First-principles data

r2SCAN shifted to the HSE06 gap predicts that Cs2GeW3O12 in #5 has a refractive index at 589 nm (along b) of 2.10, a refractive index at 589 nm (at 50° from c) of 2.15 and a refractive index at 589 nm (at 17° from a) of 2.19.
r2SCAN shifted to the HSE06 gap gives RaBPO5 in #154 a refractive index at 589 nm (across c) of 1.66 and a refractive index at 589 nm (along c) of 1.68.
r2SCAN+rVV10 shifted to the HSE06 gap predicts that CsLaSiSe4 in P21 has a refractive index at 589 nm (at 31° from c) of 2.35, a refractive index at 589 nm (along b) of 2.43 and a refractive index at 589 nm (at 11° from a) of 2.47.
r2SCAN+rVV10 shifted to the HSE06 gap predicts that InPuSn2Cl8 in #2 has a refractive index at 589 nm (nearly perpendicular to the bc plane) of 1.95, a refractive index at 589 nm (at 29° from b) of 1.98 and a refractive index at 589 nm (at 23° from c) of 2.02.
r2SCAN+rVV10 shifted to the HSE06 gap predicts that Tl2SnSeS in #11 has a refractive index at 589 nm (at 15° from a) of 3.73, a refractive index at 589 nm (along b) of 4.10 and a refractive index at 589 nm (at 36° from c) of 4.12.
r2SCAN shifted to the HSE06 gap predicts that GdAu2(SO4)4 in #12 has a refractive index at 589 nm (at 12° from a) of 1.71, a refractive index at 589 nm (at 30° from c) of 2.02 and a refractive index at 589 nm (along b) of 2.15.
r2SCAN+rVV10 shifted to the HSE06 gap gives Tl2MgNpSe4 in #10 a refractive index at 589 nm (along b) of 3.21, a refractive index at 589 nm (at 47° from a) of 3.24 and a refractive index at 589 nm (at 30° from c) of 3.56.
r2SCAN+rVV10 shifted to the HSE06 gap predicts that C12H13N7O3 in P-1 has a refractive index at 589 nm (at 32° from a) of 1.50, a refractive index at 589 nm (at 29° from b) of 1.95 and a refractive index at 589 nm (at 31° from c) of 1.97.